DFT results

| Formula | Space group | Functional | Bulk elastic modulus [GPa] |
|---|---|---|---|
| Ba2 Ge1 Se1 | Cmcm | r2SCAN+rVV10 | 35 |
| C4 Mo1 Zr4 | I4/m | r2SCAN | 204 |
| Na6Ag7 | R-3m | r2SCAN | 36 |
| N1 Ti1 V1 | Pmn2₁ | r2SCAN | 237 |